Computed values

Compound & Space group & Functional & G-modulus [GPa] & Young modulus [GPa] & Poisson's ratio (μ) & Mass per unit volume [g/cm^3] & Modulus of hydrostatic compression [GPa] & Universal elastic anisotropy (A$_{U}$) \\
\hline
Sc$_{4}$MgRhIr$_{2}$ & R$\bar{3}$m & r²SCAN & 59.7 & 156 & 0.30 & 8.22 & 132 & 0.04 \\
GeSi & P-6m2 & r²SCAN & 62.8 & 151 & 0.20 & 3.92 & 84.3 & 0.23 \\